Computed values

Within DFT (PBE), As2 Ni6 P1 (space group P-6) (remark: doubtful: it includes the strain energy of another functional's geometry) is found to have an energy of mixing from Ni2P and Ni2As in the P-62m structure of 3.588 meV/atom.